Cl on O's site in rutile SnO2 in P42/mnm (charge +1, no free-carrier scattering, 1e20 defects/cm³) was studied in PBEsol (partly with r2SCAN force constants) + T-matrix and Boltzmann transport (remark: the same calculation in r2SCAN missed its lab check on dopants that give free carriers), where its mode-averaged phonon scattering rate at 1.5 THz due solely to defect-induced mass disorder equals 0.024 ns⁻¹, its mode-averaged phonon scattering rate at 2 THz due solely to defect-induced mass disorder equals 0.077 ns⁻¹, its mode-averaged phonon scattering rate at 3 THz due solely to defect-induced mass disorder equals 0.98 ns⁻¹, its mode-averaged phonon scattering rate at 4 THz due solely to defect-induced mass disorder equals 14 ns⁻¹, its mode-averaged phonon scattering rate at 6 THz due solely to defect-induced mass disorder equals 16 ns⁻¹ and its mode-averaged phonon scattering rate at 8 THz due solely to defect-induced mass disorder equals 8.0 ns⁻¹.
Within HSE06 (partly with r2SCAN force constants) + T-matrix and Boltzmann transport, a lanthanum dopant on a gallium site in rhombohedral ZnInGaO4 in R3m, rhombohedral (ordered cell, neutral defect density 1e20 cm⁻³) (remark: the same calculation in r2SCAN missed its lab check; the real, disordered material conducts heat much less well) is found to have a mode-averaged phonon scattering rate at 1.5 THz due solely to defect-induced mass disorder of 0.61 ns⁻¹.
Within r2SCAN + T-matrix and Boltzmann transport, a silver dopant on a silicon site in 4H-SiC in P63mc, hexagonal (hexagonal Si position in the 4H lattice, charge q = -1, 2 unpaired e⁻, free-carrier scattering omitted, defects at 1E20/cm3) (remark: this method missed its lab check on dopants that give free carriers; leaves out scattering by the defect's spin or reorientation; rough, as its electronic state depends on the k-points; the force constants are rough; sensitive to a small gap between the defect's levels) is found to have a mode-averaged phonon scattering rate at 2 THz due solely to defect-induced mass disorder of 0.72 ns⁻¹, a mode-averaged phonon scattering rate at 3 THz due solely to defect-induced mass disorder of 5.3 ns⁻¹, a mode-averaged phonon scattering rate at 4 THz due solely to defect-induced mass disorder of 33 ns⁻¹, a mode-averaged phonon scattering rate at 6 THz due solely to defect-induced mass disorder of 370 ns⁻¹, a mode-averaged phonon scattering rate at 8 THz due solely to defect-induced mass disorder of 85 ns⁻¹ and a mode-averaged phonon scattering rate at 12 THz due solely to defect-induced mass disorder of 64 ns⁻¹.
Co on Ge's site in diamond-cubic Ge in Fd-3m (neutral, 1 unpaired electron, 1e20 defects/cm³) was studied in r2SCAN + T-matrix and Boltzmann transport (remark: this method missed its lab check; leaves out scattering by the defect's spin or reorientation), where its mode-averaged phonon scattering rate at 0.5 THz due solely to defect-induced mass disorder equals 0.00039 ns⁻¹, its mode-averaged phonon scattering rate at 1 THz due solely to defect-induced mass disorder equals 0.0068 ns⁻¹, its mode-averaged phonon scattering rate at 1.5 THz due solely to defect-induced mass disorder equals 0.046 ns⁻¹, its mode-averaged phonon scattering rate at 2 THz due solely to defect-induced mass disorder equals 0.35 ns⁻¹, its mode-averaged phonon scattering rate at 3 THz due solely to defect-induced mass disorder equals 1.4 ns⁻¹ and its mode-averaged phonon scattering rate at 4 THz due solely to defect-induced mass disorder equals 0.73 ns⁻¹.
Within r2SCAN + T-matrix and Boltzmann transport, an arsenic dopant on an oxygen site in bixbyite In2O3 in Ia-3, cubic (1E20 defects/cm3 of charge +3, As shifted off its lattice site (interstitial-like, adjacent vacancy), phonon scattering by carriers not included) (remark: this method missed its lab check on dopants that give free carriers) is found to have a mode-averaged phonon scattering rate at 0.5 THz due solely to defect-induced mass disorder of 0.0041 ns⁻¹, a mode-averaged phonon scattering rate at 1 THz due solely to defect-induced mass disorder of 0.067 ns⁻¹, a mode-averaged phonon scattering rate at 1.5 THz due solely to defect-induced mass disorder of 0.37 ns⁻¹, a mode-averaged phonon scattering rate at 2 THz due solely to defect-induced mass disorder of 1.4 ns⁻¹, a mode-averaged phonon scattering rate at 3 THz due solely to defect-induced mass disorder of 5.3 ns⁻¹ and a mode-averaged phonon scattering rate at 4 THz due solely to defect-induced mass disorder of 8.6 ns⁻¹.
An yttrium dopant on an indium site in InN (charge q = 0, n_def = 1×10²⁰ cm⁻³) was studied in PBEsol (partly with r2SCAN force constants) + T-matrix and Boltzmann transport (remark: the same calculation in r2SCAN missed its lab check; the host's gap nearly or wholly closes in this functional), where its mode-averaged phonon scattering rate at 0.5 THz due solely to defect-induced mass disorder equals 0.0011 ns⁻¹, its mode-averaged phonon scattering rate at 1 THz due solely to defect-induced mass disorder equals 0.018 ns⁻¹, its mode-averaged phonon scattering rate at 1.5 THz due solely to defect-induced mass disorder equals 0.095 ns⁻¹, its mode-averaged phonon scattering rate at 2 THz due solely to defect-induced mass disorder equals 0.35 ns⁻¹, its mode-averaged phonon scattering rate at 3 THz due solely to defect-induced mass disorder equals 3.8 ns⁻¹ and its mode-averaged phonon scattering rate at 4 THz due solely to defect-induced mass disorder equals 7.1 ns⁻¹.
Within HSE06 (partly with r2SCAN force constants) + T-matrix and Boltzmann transport, a tungsten dopant on an aluminum site in AlN (charge state +2, 1 unpaired electron, free-carrier scattering neglected, defect concentration 1 × 10²⁰ cm⁻³) (remark: the same calculation in r2SCAN missed its lab check on dopants that give free carriers; leaves out scattering by the defect's spin or reorientation; from a small supercell, whose images affect the defect strongly; the force constants are rough) is found to have a mode-averaged phonon scattering rate at 2 THz due solely to defect-induced mass disorder of 7.4 ns⁻¹, a mode-averaged phonon scattering rate at 3 THz due solely to defect-induced mass disorder of 130 ns⁻¹, a mode-averaged phonon scattering rate at 4 THz due solely to defect-induced mass disorder of 530 ns⁻¹, a mode-averaged phonon scattering rate at 6 THz due solely to defect-induced mass disorder of 87 ns⁻¹, a mode-averaged phonon scattering rate at 8 THz due solely to defect-induced mass disorder of 58 ns⁻¹ and a mode-averaged phonon scattering rate at 12 THz due solely to defect-induced mass disorder of 76 ns⁻¹.
A chromium dopant on a gallium site in GaP (1 × 10^20 defects per cm^3, each with charge -1 and 4 unpaired electrons, no phonon scattering by free carriers) was studied in PBEsol (partly with r2SCAN force constants) + T-matrix and Boltzmann transport (remark: the same calculation in r2SCAN missed its lab check on dopants that give free carriers; leaves out scattering by the defect's spin or reorientation; rough, as its electronic state depends on the k-points; sensitive to a small gap between the defect's levels), where its mode-averaged phonon scattering rate at 0.5 THz due solely to defect-induced mass disorder equals 0.00071 ns⁻¹, its mode-averaged phonon scattering rate at 1 THz due solely to defect-induced mass disorder equals 0.013 ns⁻¹, its mode-averaged phonon scattering rate at 1.5 THz due solely to defect-induced mass disorder equals 0.082 ns⁻¹, its mode-averaged phonon scattering rate at 2 THz due solely to defect-induced mass disorder equals 0.40 ns⁻¹ and its mode-averaged phonon scattering rate at 3 THz due solely to defect-induced mass disorder equals 6.6 ns⁻¹.
Within HSE06 (partly with r2SCAN force constants) + T-matrix and Boltzmann transport, Mn on Ga's site in β-Ga2O3 in C2/m (octahedral Ga site, charge +1, 3 unpaired electrons, no free-carrier scattering, 1e20 defects/cm³) (remark: the same calculation in r2SCAN missed its lab check on dopants that give free carriers; leaves out scattering by the defect's spin or reorientation; the longest shear waves are probably too slow) is found to have a mode-averaged phonon scattering rate at 1 THz due solely to defect-induced mass disorder of 0.0035 ns⁻¹.